Simulation summary

[hybrid DFT (HSE06)] interstitial O atom close to the interface between SiO2 and 4H-SiC(1-100), 0.1 Å into amorphous SiO2 from interface 2, bonded to 1 C + 2 Si at charge +2 and to 2 Si at charge -2 (remark: one site in one model; its rebonding leaves an atom further out short of a bond; its depth differs with its charge; this method missed its lab check): isotropic C-13 HFC of the atom with the most spin, q = -1 = 62.4 MHz